Simulation summary

- layered hexagonal (held flat) Al0.67Sc0.33N with Hf on 8.33% of the cation sites and C on 8.33% of the anion sites, stress-free, one quasi-random Al28Sc16Hf4C4N44 cell: HSE06 on r2SCAN+rVV10 geometries (remark: this method missed its lab check) theoretical VBM–CBM gap (counting any defect levels) 1.7 eV
- (Mg,Mo)-codoped HfO<sub>2</sub> in the non-polar Pbcn phase, with Mg on 6.25% and Mo on 6.25% of cation sites, stress-free, one quasi-random Hf28Mg2Mo2O64 cell: r2SCAN+rVV10 (remark: not checked against measurements) theoretical VBM–CBM gap (counting any defect levels) 2.5 eV
- ML GaS atop polar ML CuBiP<sub>2</sub>S<sub>6</sub>, √3×√3 on 1×1 cells, rotated by 30°, the polar layer strained to fit, the polar layer's dipole towards GaS, which lies on its side with the Cu: r2SCAN+rVV10 (remark: not checked against measurements) theoretical VBM–CBM gap 2.2 eV
- perovskite SrZrO<sub>3</sub> with 1 Mg substituting for Zr and 1 O vacancy per 8 formula units, lowest arrangement found, stress-free, space group P1: r2SCAN+rVV10 (remark: not checked against measurements) theoretical VBM–CBM gap 3.5 eV
- two-layer HfSSe on SnS<sub>2</sub> heterostructure in the AbC BaC stacking, with S-Hf-Se sequence from the bottom in the top layer, sites lettered from the bottom, anions in capitals, strained to a common lattice: HSE06 on r2SCAN+rVV10 geometries (remark: not checked against measurements) theoretical VBM–CBM gap 1.3 eV
- Be-alloyed rock-salt SrO containing 4 Be in place of Sr per 16 formula units, one quasi-random cell, stress-free, space group P1: DD-PBE0 on r2SCAN+rVV10 geometries (remark: not checked against measurements) theoretical VBM–CBM gap 6.0 eV
- zinc- and hafnium-codoped wurtzite AlN, with 16.7% and 16.7% of cation sites occupied, respectively, (0001) film at +1% biaxial strain, one quasi-random Al32Zn8Hf8N48 cell, uniform polarization reversal through the layered hexagonal structure: HSE06 on r2SCAN+rVV10 geometries theoretical VBM–CBM gap (at the transition state) 2.0 eV
- 8-formula-unit BaZrO<sub>3</sub> perovskite supercell with 1 Ge substituted for Zr, stress-free, space group Pm-3m: HSE06 on r2SCAN+rVV10 geometries (remark: not checked against measurements; its symmetry isn't settled) theoretical VBM–CBM gap 4.8 eV
- rock salt AlN with Ga on 12.5% of the cation sites and Lu on 12.5% of the cation sites, stress-free, one quasi-random Al36Ga6Lu6N48 cell: r2SCAN (remark: the same calculation in HSE06 missed its lab check) theoretical VBM–CBM gap (counting any defect levels) 3.3 eV
- sphalerite-structure GaN:(Sr,Ge) with 8.33 at.% Sr and 8.33 at.% Ge relative to all cations, stress-free, one quasi-random Ga40Sr4Ge4N48 cell: HSE06 on r2SCAN+rVV10 geometries (remark: this method missed its lab check) theoretical VBM–CBM gap (counting any defect levels) 2.2 eV
- parallel-stacked bilayer MoSi<sub>2</sub>N<sub>4</sub> (AbBcBbA BcCaCcB), under a vertical pressure of 4 GPa, sites lettered from the bottom, anions in capitals: HSE06 on r2SCAN+rVV10 geometries (remark: not checked against measurements) theoretical VBM–CBM gap 2.1 eV
- polar Pca2₁ phase of HfO<sub>2</sub> with 6.25 cat.% Lu and compensating vacancies on 1.56% of O sites, (111) film at 0% biaxial strain, one quasi-random Hf30Lu2O63 cell: r2SCAN (remark: not checked against measurements) theoretical VBM–CBM gap (counting any defect levels) 3.9 eV
- Gd:HfO<sub>2</sub> in the antipolar Pbca phase, 12.5 cation% Gd, with compensating V_O on 3.12% of O sites, clamped to the polar phase's (001) plane at +2% biaxial strain, in its own lowest orientation, one quasi-random Hf28Gd4O62 cell: LDA (remark: not checked against measurements; 4f levels left out) theoretical VBM–CBM gap (counting any defect levels) 3.8 eV
- HfO<sub>2</sub> in the polar orthorhombic Pca2_1 structure with La replacing 12.5% and Si replacing 6.25% of the cations, charge-balanced by vacancies on 3.12% of the O sites, stress-free, one quasi-random Hf26La4Si2O62 cell: HSE06 (remark: not checked against measurements) theoretical VBM–CBM gap (counting any defect levels) 5.8 eV
- Y,Ta-codoped polar orthorhombic HfO<sub>2</sub> (Pca2₁) with 6.25% Y and 6.25% Ta on the cation sites, (001) film at -2% biaxial strain, one quasi-random Hf28Y2Ta2O64 cell, uniform polarization reversal with the polar and spacer layers swapping roles: HSE06 on r2SCAN+rVV10 geometries theoretical VBM–CBM gap (at the transition state) 5.5 eV
- layered hexagonal (held flat) AlN with Ca on 16.7% of the cation sites and Zr on 16.7% of the cation sites, clamped to the wurtzite phase's (0001) plane at -1% biaxial strain, one quasi-random Al32Ca8Zr8N48 cell: PBEsol (remark: the same calculation in HSE06 missed its lab check) theoretical VBM–CBM gap (counting any defect levels) 1.1 eV